{"compound": "NiFe4", "system": "thin film exposing the (001) face, about 7 Å thick, with Ru for the outermost Fe", "method": "DFT-PBEsol", "total magnetic moment per atom [μ_B/atom]": 1.41}
{"compound": "Ru2CrZr(110) surface", "space_group": "P4/mmm", "system": "8.9 Å film", "method": "DFT-PBEsol", "total magnetic moment per atom [μ_B/atom]": 0.47}